DFT results

| crystal | symmetry | theory | result |
|---|---|---|---|
| K2PdBr2F2 | Pmm2 | r2SCAN+rVV10 | energy of formation -1.83 eV/atom |
| Ag5Cl7 | No. 139 | HSE06 | volume 26.1 Å³/atom |
| Na2SiN2 | No. 132 | HSE06 | theoretical band gap 2.69 eV |
| Ga2Mn | No. 65 | r2SCAN+rVV10 | theoretical band gap 0.00 eV |